First-principles data

intermetallic K3In4Bi4 (1 1 2) surface in Immm
functional: r²SCAN+rVV10
surface energy: 0.4 J/m2

copper silicide (Cu8Si) in I4/mmm, (1 0 0) surface plane
functional: r²SCAN
surface energy: 1.7 J/m2

zinc hafnium oxide (ZnHfO3) in R-3, (0001) surface plane
functional: r²SCAN
surface energy: 0.6 J/m2

CaNb2O6 (calcium metaniobate) in P2_1/c, (2 1 -1) surface plane
functional: r²SCAN
surface energy: 1.0 J/m2